Simulation summary

hydroxylated α-cristobalite SiO2(101) (single silanols, 4.9 OH/nm²), band of the bend of OH bonded to Si (mixed with the bend of OH bonded to Ge; the highest in wavenumber of 3 such; one mode per cell) at the reacting site before the step Ge-O-H* + Hf(NMe2)4 → Ge-O-Hf(NMe2)3* + HNMe2 (earlier: GeCl4 binds at O-H and loses Cl as HCl, then H2O replaces the grafted group's Cl with OH, releasing HCl (three times)), 1.6 nm² surface cell | rev-vdW-DF2 (remark: not checked against measurements) | IR intensity per cell with the field normal to the surface 14 km/mol